AlGaO<sub>3</sub> (space group R32, No. 155), (0001) plane strained biaxially by +0.5%; LDA; atomic volume: 9 Å³/atom
fluorite MgF2 (space group Fm-3m); HSE; calculated direct band gap: 9.061 eV; vs observed: MgF2 (P42/mnm): band gap 12.0 eV
Al<sub>4</sub>Ni<sub>4</sub>CoMn (space group P4mm, No. 99), (001) plane strained biaxially by +1%; GGA-PBE; lattice constant a: 2.927 Å; lattice constant c: 14.20 Å; density: 6.233 g/cm3; average nearest-neighbor distance: 2.500 Å; minimum distance from Mn to its nearest neighbors: 2.486 Å; largest Mn–ligand distance in the first coordination shell: 2.927 Å
LuYO3 (space group P3m1), on the lattice of LaYO3; PW91; calculated band gap: 3.4 eV